a free-standing (111) film of 5 cation layers cut from polar orthorhombic (Pca21) Hf0.5Zr0.5O2, polar axis c, Hf and Zr in alternate planes, with 4 H2O taken up on each face per 45 Å² cell by PBEsol on r2SCAN+rVV10 geometries (remark: not checked against measurements) -> energy of the uncleaved crystal above the bulk monoclinic phase (space group P21/c) 55.2 meV per cation
slab model of the orthorhombic Pca21 HfO2 (011) surface (free-standing, 8 cation layers), bulk polarization along c, 1×2 supercell, F⁻ bound to the positive termination and F in place of O on the negative one, 3 of each per 74 Å² cell by PBEsol on r2SCAN+rVV10 geometries (remark: not checked against measurements) -> energy of the uncleaved crystal above the bulk monoclinic phase (space group P21/c) 60.0 meV per cation
free-standing (111) slab of nonpolar orthorhombic (Pbcn) ZrO2 with 4 cation layers, hkl relative to a 5.0 Å × 5.6 Å × 5.2 Å cell, unpassivated by r2SCAN+rVV10 (remark: not checked against measurements) -> energy of the uncleaved crystal above the bulk monoclinic phase (space group P21/c) 142.5 meV per cation